Computed values

crystal; space group; functional; spin-splitting energy ΔE (VB) [meV]; linear-in-k valence-band spin-splitting parameter [eV Å]; conduction-band spin splitting Δ_c [meV]; SOC-induced spin-splitting parameter α (conduction band) [eV Å]
Al2GeBr8; C2/m; r2SCAN+SOC; 0.00; 0.00; 0.00; 0.00